DFT results

Ga2Se5 (C2/m, monoclinic) was studied in r2SCAN+D4 (remark: without LO-TO splitting), where its highest zone-center phonon frequency equals 311 cm-1.
PbNa2Br4 (Cmmm, orthorhombic) was studied in HSEsol (remark: without LO-TO splitting), where its highest zone-center phonon frequency equals 174 cm-1.
Within r2SCANh, TaTiHoO6 (P21/c, monoclinic) (remark: without LO-TO splitting) is found to have a highest zone-center phonon frequency of 878 cm-1.
Within r²SCAN, ordered CuBSe1.5S0.5 (C2, monoclinic) (remark: without LO-TO splitting) is found to have a highest zone-center phonon frequency of 615 cm-1.
Within r²SCAN, Ca3Fe2Zr2SiO12 (I41/acd) (remark: without LO-TO splitting) is found to have a highest zone-center phonon frequency of 948 cm-1.
Be2La2O5 (C2/c, monoclinic) was studied in r2SCANh (remark: without LO-TO splitting), where its highest zone-center phonon frequency equals 843 cm-1.
TiSi2O6 (C2/c) was studied in HSE06 (remark: without LO-TO splitting), where its highest zone-center phonon frequency equals 1140 cm-1.
Within r²SCAN, ordered Sc0.5Al0.5N (Pmc21, orthorhombic) (remark: without LO-TO splitting) is found to have a highest zone-center phonon frequency of 737 cm-1.
Within r2SCANh, CdAg2SiTeSe3 (Cm, monoclinic) (remark: without LO-TO splitting) is found to have a highest zone-center phonon frequency of 409 cm-1.
Zn3MnS4 (P3m1) was studied in r2SCAN+rVV10 (remark: without LO-TO splitting), where its highest zone-center phonon frequency equals 346 cm-1.
Within r2SCAN+rVV10, InSbTe3 (R3m) (remark: without LO-TO splitting) is found to have a highest zone-center phonon frequency of 194 cm-1.
Within r²SCAN, TiLi11Sb5 (Cm, monoclinic) (remark: without LO-TO splitting) is found to have a highest zone-center phonon frequency of 418 cm-1.
Al2TeS2 (I41md) was studied in r2SCAN+rVV10 (remark: without LO-TO splitting), where its highest zone-center phonon frequency equals 483 cm-1.
TaLi7O6 (R3, rhombohedral) was studied in r2SCANh (remark: without LO-TO splitting), where its highest zone-center phonon frequency equals 770 cm-1.
Within r2SCAN+U, Nb2Sn3Co3Li4O16 (Cm, monoclinic) (remark: without LO-TO splitting) is found to have a highest zone-center phonon frequency of 790 cm-1.
Ta2Ba4O9 (P-62m, hexagonal) was studied in r2SCANh (remark: without LO-TO splitting), where its highest zone-center phonon frequency equals 848 cm-1.
Within r2SCANh, Y3In5O12 (Ia-3d) (remark: without LO-TO splitting) is found to have a highest zone-center phonon frequency of 701 cm-1.
Within r2SCANh, Ca2ScNbO6 (P21/c) (remark: without LO-TO splitting) is found to have a highest zone-center phonon frequency of 808 cm-1.
Within r2SCAN+D4, CdOHCl (P-3m1, trigonal) (remark: without LO-TO splitting) is found to have a highest zone-center phonon frequency of 3761 cm-1.
Within r2SCAN0, Y2Ba3O6 (I4/mmm, tetragonal) (remark: without LO-TO splitting) is found to have a highest zone-center phonon frequency of 588 cm-1.
Pb2Ti3O8 (C2/m) was studied in r²SCAN (remark: without LO-TO splitting), where its highest zone-center phonon frequency equals 681 cm-1.
Within r²SCAN, alpha-B2O3 (P3121) (remark: without LO-TO splitting) is found to have a highest zone-center phonon frequency of 1477 cm-1.
Within r2SCAN0, CaLu2O4 (Pnma) (remark: without LO-TO splitting) is found to have a highest zone-center phonon frequency of 685 cm-1.
MgZn2S3 (Cmc21) was studied in HSEsol (remark: without LO-TO splitting), where its highest zone-center phonon frequency equals 357 cm-1.